DFT results

Crystal & Space group & Case & Method & Remark & Result \\
\hline
HfB2 & P6/mmm & Mn migration by the interstitial mechanism & RPBE on r2SCAN geometries & not checked against measurements; may not be converged with the cell's size & solution energy at the highest saddle (against bulk Mn) 9.97 eV \\
TaN & P-62m & Ni diffusing interstitially & PBEsol on r2SCAN geometries & not checked against measurements; may not be converged with the cell's size & solution energy at the highest saddle (against bulk Ni) 7.30 eV \\
WSi$_2$ & I4/mmm & Cd diffusing interstitially & RPBE on r2SCAN geometries & not checked against measurements; may not be converged with the cell's size; a lower, disordered structure isn't counted & solution energy at the highest saddle (against bulk Cd) 9.14 eV \\